Simulation summary

According to HSE06, a tantalum atom occupying a gallium lattice site in cubic GaAs (charge +1, spin 1/2, about D2d symmetry, nucleus: As with 4 Ga at 2.45 to 2.46 Å, 4.73 Å from the atom with the most spin, mean of 4 alike) has an arsenic-75 quadrupolar coupling constant CQ of -4.48 MHz, a quadrupole asymmetry parameter of 0.65, a spin density integrated over the atom's Voronoi cell of 0.004 electrons and a PAW-sphere p spin population of the atom of 0.001 electrons.